Simulation summary

Crystal  Symmetry  Case  Theory  Result  observed
Hf3RhFe2Al3  P-62m  -  DFT-PBEsol  lowest optical phonon at the zone centre (negative if imaginary) 98.99 cm⁻¹  -
Na3Cu3Zn2NiO6  P31m  -  DFT-r2SCAN  spin polarisation near the Fermi level -40.53 %; largest spin moment on one atom 1.477 μB  -
ordered ZnS0.25Se0.75  Pmc2_1  -  DFT-HSE06  volume 22.3 Å³ per atom  -
LaMnSiN  P4/nmm  -3.6% uniaxial strain along [001], other dimensions held  DFT-r2SCAN  density of states within about 0.2 eV of the Fermi level 0.529 states/eV per atom; spin polarisation near the Fermi level -14.47 %; largest spin moment on one atom 2.218 μB  -
V3Al  P4/mmm  -  DFT (LDA)  density of states within about 0.2 eV of the Fermi level 0.944 states/eV per atom; mean Fermi velocity 2.178 10⁵ m/s  -
Co4Mn3  R-3m  -  DFT-PBEsol  density of states within about 0.2 eV of the Fermi level 1.619 states/eV per atom  -
Cs2Hg2Se3  C2/m  -  evGW0@PBEsol  calculated band gap 1.14 eV  -
rock-salt MgSe  -  2 GPa  DFT-HSE06  calculated smallest direct gap 3.812 eV  MgSe (zincblende, F-43m) at ambient pressure: band gap = 4.0 eV
CrMnPt6  P4/mmm  -  PBEsol+DMFT  calculated band gap 0.00 eV  -
TaMnSe5  P2_1/m  AFM stacking of FM (010) layers  rVV10  net moment 0.00 μB per atom  -
CsRb2ReO4  P-42c  -  DFT-r2SCAN  volume 22.2 Å³ per atom  -
LaSnSbO6  P-31c  -  DFT-r2SCAN  calculated band gap 3.96 eV  -
BaPt3Cu2  P6/mmm  -  DFT-r2SCAN  lattice constant a 5.517 Å; lattice constant c 4.105 Å; density 13.04 g/cm³; mean distance to the nearest neighbour 2.696 Å; shortest distance from Ba to its first shell of neighbours 3.185 Å; longest distance from Ba to its first shell of neighbours 3.438 Å  -
RbBeSb  P6_3/mmc  -  DFT (LDA)  hole mass (harmonic mean over directions) 0.267 m_e  -
NaCuCoTeSe  P3m1  in the NaCuMnTeSe lattice  DFT-PBEsol  mean distance to the nearest neighbour 2.599 Å; mean distance from the Co site to its first shell of neighbours 2.653 Å  -
KLiZnO2  C2/m  +3.6% [001] uniaxial strain, lateral dimensions fixed  DFT-PBEsol  uniaxial stress, positive in tension 3.937 GPa  -